| Crystal | Space group | System | Functional | Remark | Result |
|---|---|---|---|---|---|
| Mg3Pb4Se7 | C2/m | - | r²SCAN | - | atomic volume 25.9 Å^3/atom |
| trigonal Al6 Co1 Ga2 | No. 157 | neutral point defect Al_Ga, 54-atom cell | HSE | - | DOS within ~0.4 eV of E_F 0.221 states/eV per atom |
| tetragonal Ni1 V8 | No. 139 | - | HSE | - | calculated energy band gap 0.00 eV |
| cubic Al1 Mo1 | No. 227 | (001) surface, 9.3 Å film | HSE | doubtful | DOS within ~0.2 eV of E_F 0.333 states/eV per atom |